NaBa4B3N6 (Im-3m), neutral Na-on-Ba antisite, 28-atom cell, from the pure elements
functional: WC
remark: doubtful: it includes the strain energy of another functional's geometry
formation energy: 3.3 eV

Mg14ZnSi (P-6m2), neutral Mg vacancy (next to 10 Mg and 2 Zn), 32-atom cell, from the pure elements
functional: r2SCAN+rVV10
remark: doubtful: it includes the strain energy of another functional's geometry
formation energy: 0.8 eV

YScPd2 (Fm-3m), neutral Sc vacancy, 32-atom cell, from the pure elements
functional: r2SCAN
formation energy: 1.5 eV

ZrSn4S2Se8 (P3m1), neutral V_Se (site 1 of 8), pure-element reservoirs, 45-atom supercell
functional: r2SCAN
remark: doubtful: it includes the strain energy of another functional's geometry
formation energy: 1.4 eV

W6PCl17 (Imm2), neutral V_W (8-fold site), pure-element reservoirs, 24-atom supercell
functional: rVV10
formation energy: 2.0 eV

ordered K0.5Na0.5HgBr3 (R-3), neutral V_Na, pure-element reservoirs, 40-atom supercell
functional: PBEsol
formation energy: 4.1 eV

In5Al2As4Sb3 (Cm), neutral V_Al (next to 3 As and 1 Sb), pure-element reservoirs, 28-atom supercell
functional: MACE-MPA-0 (machine-learned potential)
formation energy: 2.0 eV

Mg2RuSn (P6_3/mmc), neutral Sn_Mg, pure-element reservoirs, 32-atom supercell
functional: PET-OMAD-S (machine-learned potential)
formation energy: -0.4 eV

ordered Ca4As2.5P0.5 (I-4), neutral V_Ca (site 2 of 2), pure-element reservoirs, 28-atom supercell
functional: PBEsol
remark: doubtful: a reported test of magnetic order or of stability may not show what is said of it
formation energy: 2.8 eV

ordered Hf0.25Zr0.75TiN (Pm), neutral V_N (next to 5 Ti and 1 Zr), pure-element reservoirs, 24-atom supercell
functional: PBEsol
formation energy: 4.5 eV

ordered Ga0.125Al0.875P0.875As0.125 (Cm), neutral H_i, pure-element reservoirs, 32-atom supercell
functional: r2SCAN
formation energy: 2.0 eV

SnGeSi (P-3m1), neutral V_Ge, pure-element reservoirs, 24-atom supercell
functional: HSE06
remark: doubtful: it includes the strain energy of another functional's geometry
formation energy: 0.2 eV

MgCdZn2O4 (Pmm2), neutral Zn vacancy, 32-atom cell, from the pure elements
functional: r2SCAN+D3(BJ)-ATM
formation energy: 6.5 eV

Sr2CdTeO6 (C2/m), neutral Li_i, pure-element reservoirs, 30-atom supercell
functional: r2SCAN+rVV10
formation energy: 0.9 eV

In2GaPAs2 (P3m1), neutral Ga_In (site 1 of 4), pure-element reservoirs, 48-atom supercell
functional: r2SCAN+D3(BJ)
formation energy: -0.2 eV

HfCrFeAl (F-43m), neutral Al-on-Hf antisite, 32-atom cell, from the pure elements
functional: PBEsol
formation energy: 0.4 eV

PbCdSn2Se4 (Pm), neutral V_Sn (site 2 of 2), pure-element reservoirs, 32-atom supercell
functional: r2SCAN+rVV10
formation energy: 0.6 eV

Hf5Ru4Zn (P4/mmm), neutral Hf vacancy (site 1 of 3), 40-atom cell, from the pure elements
functional: optB88-vdW
remark: doubtful: it includes the strain energy of another functional's geometry
formation energy: 4.1 eV

Hg2SnGeAs4 (I-4), neutral Hg-on-As antisite, 32-atom cell, from the pure elements
functional: PBEsol
formation energy: 0.8 eV

ordered Ga0.75Al0.25P0.625Sb0.375 (R3m), neutral P_Al (site 2 of 2), pure-element reservoirs, 48-atom supercell
functional: PBEsol
formation energy: 1.6 eV

Ca5Cu2Cd (I4/mcm), neutral Cd vacancy, 32-atom cell, from the pure elements
functional: SG4
remark: doubtful: it includes the strain energy of another functional's geometry
formation energy: 1.2 eV

TiTa3O6 (R-3), neutral H interstitial, 40-atom cell, from the pure elements
functional: HSE06
remark: doubtful: it includes the strain energy of another functional's geometry
formation energy: 0.1 eV

La5ZnPb3 (P6_3/mcm), neutral V_Zn, pure-element reservoirs, 36-atom supercell
functional: PBEsol
formation energy: 0.4 eV

In7PAs4Sb2 (P1), neutral As_Sb (site 1 of 2), pure-element reservoirs, 28-atom supercell
functional: r2SCAN+SOC
remark: doubtful: it includes the strain energy of another functional's geometry
formation energy: -0.3 eV